First-principles data

monoclinic Rb2GeS3 (No. 12) was studied in r²SCAN+rVV10, where its E_form equals -1.12 eV per atom.